[DFT-HSE06] a Si vacancy near the interface of SiO2 on Si(001) (model 3), 8.8 Å into the Si from interface 2, at a site bonded to 4 Si (remark: one site in one model; a nearby site is lower; a lower state of another sort isn't counted; the defect moves or rebonds away from this site; the carrier is trapped on other atoms nearby; this method missed its lab check): defect level (-1/-2) above EV of silicon = 1.07 eV, trap level depth Ec − Et for the -1/-2 transition, relative to Ec of silicon = 0.06 eV, -1/-2 CTL referenced to the VBM of amorphous SiO2 = 5.24 eV, EC − Et (-1/-2, a-SiO2) = 2.24 eV
[ωB97M-V//r2SCAN+rVV10] OH- and NH-terminated β-Si3N4(0001) (6.0 OH/nm², 6.0 NH/nm²), reaction Ru(tmm)(CO)3 → Ru(tmm)(CO)2* + CO (Ru(tmm)(CO)3 = tricarbonyl(trimethylenemethane)ruthenium) at a full inhibitor layer of (dimethylamino)trimethylsilane (bound by SiMe3(NMe2) + H* → SiC3H9* + C2H7N; 2.0 per nm²), less one molecule per cell,, in-plane cell area 1.50 nm² (remark: not checked against measurements; the slab has a lower form): reaction energy from the separated reactants to the adsorbed products = 0.27 eV, ΔEr for non-interacting reactants going to non-interacting products = 0.46 eV
[DFT-r2SCAN] MoSi2 [I4/mmm], C11b structure, in shear on (001) along [100], other stresses relaxed: shear-induced dilatation at 28% shear strain = 7.0 %
[r2SCAN+rVV10//rev-vdW-DF2] decomposition of surface-bound SiH3I to surface-bound SiH2I and hydrogen adatom on Mo(111) (remark: the same calculation in rev-vdW-DF2 missed its lab check; it probably has a faster way to split; only an estimate, as no saddle converged; a reactant or product has no intact minimum): transition-state energy referenced to the vapour-phase reactant = -2.47 eV
[r2SCAN-D4//ωB97X-D3(BJ)] gas-phase dissociation SiMe3(nPr) → SiMe2(nPr) + CH3 (remark: not checked against measurements): bond dissociation energy at 0 K = 3.63 eV
[r2SCAN+rVV10//rev-vdW-DF2] loss of one Cl atom from adsorbed Al(CH3)2BrCl to the Al/Sc-terminated Al3Sc(111) surface, leaving Al(CH3)2Br* and Cl* (remark: the same calculation in rev-vdW-DF2 missed its lab check): activation energy from the adsorbed reactant = 0.18 eV
[r2SCAN ΔSCF] InGaZnO4 (amorphous), O atom (neighbours Ga at 1.79 Å (which has 4 O), Ga at 1.79 Å (4 O); 2.96 Å from the defect) at an O vacancy holding one H (charge +1; as H on metal; the missing O was bonded to 1 Ga and 2 Zn; nearest metals Zn at 1.9 Å, Zn at 2.1 Å, Ga at 2.1 Å, Zn at 2.8 Å and In at 3.3 Å) (remark: not checked against measurements; a learned potential made the glass; includes a lasting rearrangement of the glass; without the cell's charged background, about 0.2 eV higher per unit of positive charge): O 1s chemical shift in binding energy, referenced to the average of all O sites in the defect-free film = -0.34 eV
[B2GP-PLYP-D3(BJ)//ωB97X-D3(BJ)] the gas-phase dissociative ionization e⁻ + Si(CF3)3 → Si(CF3)2 + CF3⁺ + 2 e⁻ (remark: not checked against measurements): Eth (thermochemical, 0 K) = 11.34 eV